Calculated properties

Crystal  Symmetry  Method  Result
CaHf15O31 (calcium hafnium oxide)  P1  DFT-r2SCAN  calcium electric field gradient (Vzz) 6.57 ×10²¹ V/m²; EFG asymmetry parameter η at the Ca site 0.56; magnitude of CQ(Ca) 6.48 MHz; highest NQR transition frequency for Ca 1.34 MHz
Sr2DySbO6  P2_1/c  DFT-r2SCAN  strontium electric field gradient (Vzz) -4.66 ×10²¹ V/m²; EFG asymmetry parameter η at the Sr site 0.42; magnitude of CQ(Sr) 34.4 MHz; highest NQR transition frequency for Sr 5.65 MHz; antimony electric field gradient (Vzz) 0.82 ×10²¹ V/m²; EFG asymmetry parameter η at the Sb site 0.90
MgPtAu2 intermetallic  I-4m2  DFT-r2SCAN  magnesium electric field gradient (Vzz) -0.53 ×10²¹ V/m²; EFG asymmetry parameter η at the Mg site 0.00; magnitude of CQ(Mg) 2.57 MHz; highest NQR transition frequency for Mg 0.772 MHz
Ra2ScUO6 (radium scandium uranium oxide)  Fm-3m  r2SCAN+U  radium electric field gradient (Vzz) 0.00 ×10²¹ V/m²; scandium electric field gradient (Vzz) 0.00 ×10²¹ V/m²; uranium electric field gradient (Vzz) 0.00 ×10²¹ V/m²; oxygen electric field gradient (Vzz) 0.035 ×10²¹ V/m²; EFG asymmetry parameter η at the O site 0.00; magnitude of CQ(O) 0.021 MHz
Ba3Yb2O5Te  P4/mmm  DFT-r2SCAN  tellurium electric field gradient (Vzz) 12.2 ×10²¹ V/m²; EFG asymmetry parameter η at the Te site 0.01
Ni3ZnC (nickel zinc carbide)  Pm-3m  DFT-r2SCAN  nickel electric field gradient (Vzz) 2.08 ×10²¹ V/m²; EFG asymmetry parameter η at the Ni site 0.00; magnitude of CQ(Ni) 8.14 MHz; highest NQR transition frequency for Ni 4.07 MHz; zinc electric field gradient (Vzz) 0.00 ×10²¹ V/m²; carbon electric field gradient (Vzz) 0.00 ×10²¹ V/m²
RbKGeSeS2  C2/m  r2SCAN+rVV10  selenium electric field gradient (Vzz) 39.2 ×10²¹ V/m²; EFG asymmetry parameter η at the Se site 0.09
SrAu2(SO4)4  Fddd  DFT-r2SCAN  strontium electric field gradient (Vzz) 2.98 ×10²¹ V/m²; EFG asymmetry parameter η at the Sr site 0.08; magnitude of CQ(Sr) 22.0 MHz; highest NQR transition frequency for Sr 3.66 MHz; sulfur electric field gradient (Vzz) -4.74 ×10²¹ V/m²; EFG asymmetry parameter η at the S site 0.77
La5Cu2Ga5 intermetallic  C2/m  DFT-r2SCAN  copper electric field gradient (Vzz) 6.30 ×10²¹ V/m²; EFG asymmetry parameter η at the Cu site 0.23; magnitude of CQ(Cu) 33.5 MHz; highest NQR transition frequency for Cu 16.9 MHz
BaCoRuO6  P312  r2SCAN+U  barium electric field gradient (Vzz) -5.86 ×10²¹ V/m²; EFG asymmetry parameter η at the Ba site 0.00; magnitude of CQ(Ba) 33.4 MHz; highest NQR transition frequency for Ba 16.7 MHz; cobalt electric field gradient (Vzz) 1.25 ×10²¹ V/m²; EFG asymmetry parameter η at the Co site 0.00
Zr4GeSb  P4/mcc  DFT-r2SCAN  zirconium electric field gradient (Vzz) 1.50 ×10²¹ V/m²; EFG asymmetry parameter η at the Zr site 0.29; magnitude of CQ(Zr) 6.39 MHz; highest NQR transition frequency for Zr 1.89 MHz; germanium electric field gradient (Vzz) 13.1 ×10²¹ V/m²; EFG asymmetry parameter η at the Ge site 0.00
La3Si2 (lanthanum silicide)  P4/mbm  DFT-r2SCAN  silicon electric field gradient (Vzz) 2.42 ×10²¹ V/m²; EFG asymmetry parameter η at the Si site 0.35
KLi6BiO6  R-3m  DFT-r2SCAN  oxygen electric field gradient (Vzz) 9.10 ×10²¹ V/m²; EFG asymmetry parameter η at the O site 0.17; magnitude of CQ(O) 5.64 MHz; highest NQR transition frequency for O 1.68 MHz
UO2(H2PO2)2·H2O  P2_1/c  r2SCAN+rVV10  uranium electric field gradient (Vzz) 101 ×10²¹ V/m²; EFG asymmetry parameter η at the U site 0.24
Y2ZnAs (yttrium zinc arsenide)  Amm2  DFT-r2SCAN  zinc electric field gradient (Vzz) 4.22 ×10²¹ V/m²; EFG asymmetry parameter η at the Zn site 0.90; magnitude of CQ(Zn) 12.4 MHz; highest NQR transition frequency for Zn 3.34 MHz; arsenic electric field gradient (Vzz) -5.39 ×10²¹ V/m²; EFG asymmetry parameter η at the As site 0.47
Gd2ZnSb4 (gadolinium zinc antimonide)  P-4m2  r2SCAN+rVV10  gadolinium electric field gradient (Vzz) 5.26 ×10²¹ V/m²; EFG asymmetry parameter η at the Gd site 0.96; magnitude of CQ(Gd) 162 MHz; highest NQR transition frequency for Gd 92.3 MHz; zinc electric field gradient (Vzz) 1.06 ×10²¹ V/m²; EFG asymmetry parameter η at the Zn site 0.00
Fr2RbNbTe4  I-42m  r2SCAN+rVV10  francium electric field gradient (Vzz) -23.7 ×10²¹ V/m²; EFG asymmetry parameter η at the Fr site 0.34; rubidium electric field gradient (Vzz) -5.74 ×10²¹ V/m²; EFG asymmetry parameter η at the Rb site 0.00; magnitude of CQ(Rb) 18.5 MHz; highest NQR transition frequency for Rb 9.26 MHz
SrPd2GeSb  P4/nmm  DFT-r2SCAN  strontium electric field gradient (Vzz) 0.57 ×10²¹ V/m²; EFG asymmetry parameter η at the Sr site 0.00; magnitude of CQ(Sr) 4.23 MHz; highest NQR transition frequency for Sr 0.705 MHz; germanium electric field gradient (Vzz) -7.46 ×10²¹ V/m²; EFG asymmetry parameter η at the Ge site 0.00
Sr2NiAgN (strontium nickel silver nitride)  P4/mmm  DFT-r2SCAN  strontium electric field gradient (Vzz) -12.7 ×10²¹ V/m²; EFG asymmetry parameter η at the Sr site 0.31; magnitude of CQ(Sr) 93.8 MHz; highest NQR transition frequency for Sr 15.5 MHz; nickel electric field gradient (Vzz) -1.76 ×10²¹ V/m²; EFG asymmetry parameter η at the Ni site 0.00
Y5MgZn4 intermetallic  P4/mmm  DFT-r2SCAN  magnesium electric field gradient (Vzz) -0.20 ×10²¹ V/m²; EFG asymmetry parameter η at the Mg site 0.00; magnitude of CQ(Mg) 0.983 MHz; highest NQR transition frequency for Mg 0.295 MHz
CaPd2P2  I4/mmm  DFT-r2SCAN  calcium electric field gradient (Vzz) -0.58 ×10²¹ V/m²; EFG asymmetry parameter η at the Ca site 0.00; magnitude of CQ(Ca) 0.570 MHz; highest NQR transition frequency for Ca 0.122 MHz; phosphorus electric field gradient (Vzz) 4.16 ×10²¹ V/m²; EFG asymmetry parameter η at the P site 0.00
SrAg2In2  I4/mmm  DFT-r2SCAN  indium electric field gradient (Vzz) 2.33 ×10²¹ V/m²; EFG asymmetry parameter η at the In site 0.00; magnitude of CQ(In) 43.5 MHz; highest NQR transition frequency for In 7.25 MHz
LaAu5In intermetallic  P4/nmm  DFT-r2SCAN  lanthanum electric field gradient (Vzz) -3.39 ×10²¹ V/m²; EFG asymmetry parameter η at the La site 0.00; magnitude of CQ(La) 16.9 MHz; highest NQR transition frequency for La 3.61 MHz; indium electric field gradient (Vzz) -6.19 ×10²¹ V/m²; EFG asymmetry parameter η at the In site 0.00
Ni2AgGa2  P4/mbm  DFT-r2SCAN  nickel electric field gradient (Vzz) -2.04 ×10²¹ V/m²; EFG asymmetry parameter η at the Ni site 0.90; magnitude of CQ(Ni) 7.97 MHz; highest NQR transition frequency for Ni 4.50 MHz; silver electric field gradient (Vzz) 0.99 ×10²¹ V/m²; EFG asymmetry parameter η at the Ag site 0.00